Computed values

Mg2WO6 (C2/c, #15)
functional: r2SCAN+U
remark: the magnetic order is undecided
maximum local magnetic moment: 0.81 μ_B
magnetization: 0.00 T
ferromagnetic stabilization energy relative to the lowest competing magnetic order: 0.0 meV per magnetic atom

Ti6Au3Tl (P-6m2, #187)
functional: r2SCAN+rVV10
remark: the magnetic order is undecided
maximum local magnetic moment: 0.45 μ_B
magnetization: 0.00 T
magnitude of the spin polarisation P at the Fermi energy: 0.00 %
ferromagnetic stabilization energy relative to the lowest competing magnetic order: -2 meV per magnetic atom

GaTa4Te8 (R3m)
functional: r2SCAN
remark: the magnetic order is undecided
maximum local magnetic moment: 0.27 μ_B
magnetization: 0.03 T

Cs2Ti9Pb5Bi6 (R3m, #160)
functional: r2SCAN+rVV10
remark: the magnetic order is undecided
maximum local magnetic moment: 0.73 μ_B
magnetization: 0.00 T
magnitude of the spin polarisation P at the Fermi energy: 6 %
ferromagnetic stabilization energy relative to the lowest competing magnetic order: -7 meV per magnetic atom

MoFe9Sb3 (Ama2)
functional: r2SCAN
remark: the magnetic order is undecided
maximum local magnetic moment: 2.89 μ_B
magnetization: 1.27 T
magnitude of the spin polarisation P at the Fermi energy: 21 %
ferromagnetic stabilization energy relative to the lowest competing magnetic order: 4 meV per magnetic atom

Li2Mg3Ni2AlO8 (P-1, #2)
functional: r2SCAN+U
maximum local magnetic moment: 1.69 μ_B
magnetization: 0.25 T
ferromagnetic stabilization energy relative to the lowest competing magnetic order: 2 meV per magnetic atom

NaCaMg4Cr4Si5O20(AsO4) (I-4c2, #120)
functional: r2SCAN+U
maximum local magnetic moment: 2.41 μ_B
magnetization: 0.00 T
ferromagnetic stabilization energy relative to the lowest competing magnetic order: -1 meV per magnetic atom

MnGaO3 (Ibca, #73)
functional: HSE06
maximum local magnetic moment: 3.32 μ_B
magnetization: 0.00 T
ferromagnetic stabilization energy relative to the lowest competing magnetic order: -29 meV per magnetic atom